Computed values

| Crystal | Symmetry | Case | Theory | Remark | Energy of substitution [eV] |
|---|---|---|---|---|---|
| In$_7$As$_2$Sb$_5$ | C2/m | substitutional silicon on the arsenic site, site fraction 1/6 | PET-OMAD-S (machine-learned potential) | doubtful | 1.0 |
| Ag$_2$ScSb | P4/mmm | substitutional hafnium on the scandium site, site fraction 1/8 | r2SCAN+D3(BJ)-ATM+SOC | - | 1.0 |
| PdTa | P4/nmm | substitutional tungsten on the tantalum site, site fraction 1/16 | HSE06 | - | 1.4 |
| Sn$_3$FeLa | I4mm | substitutional cobalt on the iron site, site fraction 1/5 | OFR2 | doubtful: it includes the strain energy of another functional's geometry | -0.6 |
| hafnium dioxide | Pca2$_1$ | substitutional hydrogen on the oxygen site (4-fold site), site fraction 1/16 | r²SCAN | - | 6.4 |
| Al$_6$CuAg | Fm$\bar{3}$m | substitutional cobalt on the copper site, site fraction 1/4 | HSE06 | - | 0.4 |
| pyrochlore lanthanum stannate | - | substitutional yttrium on the lanthanum site, site fraction 1/8 | HSE06 | - | -0.2 |
| Y2PtSi3 | P6/mmm | Ti substituting for Y (next to 12 Si), 1 in 8 | HSE06 | doubtful | 2.3 |
| AuSnSb | P213 | S substituting for Sb, 1 in 8 | HSE06 | - | 0.0 |
| BiAg$_3$Au$_4$ | Pmma | substitutional cadmium on the gold site (site 1 of 2), site fraction 1/16 | r2SCAN+SOC | doubtful: it includes the strain energy of another functional's geometry | -0.3 |
| VSb$_2$Se$_4$ | P$\bar{1}$ | substitutional titanium on the vanadium site (site 1 of 2), site fraction 1/4 | vdW-DF-C09 | doubtful: it includes the strain energy of another functional's geometry | -0.7 |
| In$_3$Au$_7$ | P$\bar{3}$c1 | substitutional mercury on the gold site (next to 7 Au and 3 In), site fraction 1/42 | revTPSS | doubtful: it includes the strain energy of another functional's geometry | 0.5 |
| Hf4SnC2Bi | P-6m2 | Ga substituting for Sn, 1 in 4 | HSE06 | doubtful | -0.1 |
| Ga$_6$IrBa | P4/mmm | substitutional lanthanum on the barium site, site fraction 1/4 | rMS-RPBEl | doubtful: it includes the strain energy of another functional's geometry | -0.9 |
| 6R-tantalum diselenide | - | substitutional manganese on the tantalum site (site 2 of 2), site fraction 1/8 | MACE-MPA-0 (machine-learned potential) | doubtful: it includes the strain energy of another functional's geometry | 1.4 |
| GeSi$_5$ | Amm2 | substitutional carbon on the germanium site, site fraction 1/12 | LDA | doubtful: it includes the strain energy of another functional's geometry | 1.5 |
| PtLaMg | P4/nmm | substitutional iridium on the platinum site, site fraction 1/8 | HSE06 | doubtful: it includes the strain energy of another functional's geometry | 0.8 |
| Pd$_4$La$_2$As$_3$P | P$\bar{4}$m2 | substitutional gold on the palladium site (site 1 of 3), site fraction 1/16 | r²SCAN | - | 0.8 |
| Mo$_2$Ti$_2$S$_7$Te | P3m1 | substitutional zirconium on the titanium site (3-fold site), site fraction 1/8 | rVV10 | - | -0.1 |
| ZrHf$_4$C$_4$N | R3m | substitutional tin on the zirconium site, site fraction 1/4 | r²SCAN | - | 5.9 |
| Si7CGe6 | R3 | Ga substituting for Si (site 3 of 3), 1 in 14 | MS2 | doubtful: it includes the strain energy of another functional's geometry | 0.6 |
| stannite CZGS | - | substitutional lead on the germanium site, site fraction 1/4 | HSE06 | doubtful: it includes the strain energy of another functional's geometry | 1.2 |
| Al$_5$ZnS$_8$ | F$\bar{4}$3m | substitutional chlorine on the sulfur site (next to 3 Al and 1 Zn), site fraction 1/32 | LDA | doubtful: it includes the strain energy of another functional's geometry | 0.7 |
| WPO$_5$ | C2/c | substitutional sulfur on the oxygen site (site 1 of 3), site fraction 1/20 | HSE06 | doubtful: it includes the strain energy of another functional's geometry | 2.8 |
| Y6RhTe2 | P31m | Cl substituting for Te, 1 in 6 | r²SCAN | - | 0.9 |
| CaCo2BP | I4mm | Mn substituting for Co, 1 in 10 | r2SCAN+rVV10 | - | 0.5 |
| cubic magnesium germanide | - | substitutional lutetium on the magnesium site, site fraction 1/32 | PET-OMAD-S (machine-learned potential) | - | -0.4 |
| Ru$_6$ZrSc$_5$ | C2/m | substitutional yttrium on the scandium site (site 3 of 3), site fraction 1/10 | PBEsol | - | 0.7 |
| As2SSe2 | P-1 | Pb substituting for As (next to 3 Se), 1 in 12 | PBEsol+D3(BJ) | doubtful: it includes the strain energy of another functional's geometry | -0.2 |
| Sn$_3$CoIr$_2$Sc$_3$ | P$\bar{6}$2m | substitutional zirconium on the scandium site, site fraction 1/9 | SevenNet-0 (machine-learned potential) | - | 0.3 |
| Al$_4$NiCo$_2$Ru | P4/mmm | substitutional manganese on the ruthenium site, site fraction 1/4 | PBEsol | - | 0.9 |
| TaMn2B4 | Immm | C substituting for B (3-fold site), 1 in 20 | HSE06 | doubtful: it includes the strain energy of another functional's geometry | 2.3 |